| compound | case | theory | remark | distance from the emptied site to the nearest Zr (after relaxation) [Å] | distance from the emptied site to the nearest O (after relaxation) [Å] | distance from the emptied site to the nearest Hf (after relaxation) [Å] | distance from the moved O to the nearest Ti (after relaxation) [Å] | distance from the moved O to the nearest C (after relaxation) [Å] |
|---|---|---|---|---|---|---|---|---|
| ferroelectric Pca2_1 Hf$_{0.5}$Zr$_{0.5}$O$_{2}$(001) film sandwiched between Ti-terminated TiC(111) electrodes under short-circuit conditions | 8 cation planes thick, ordered alloy, rock-salt TiC strained to fit the film, abrupt single-domain model, polarization counted from cubic fluorite, polarized from bottom to top, with one O moved from the film's outermost layer into the electrode at the top interface, one per 79 Å², neutral cell | r2SCAN+rVV10 | not checked against measurements; an electrode reconstructed; the defect may be spread over several sites; the film became distorted at an interface | 1.98 | 2.34 | 2.24 | 2.05 | 2.99 |